Computed values

Q: What does GGA-PBE give for VRb$_{3}$Se$_{4}$ (I-43m)?
A: The calculated energy band gap is 1.2 eV.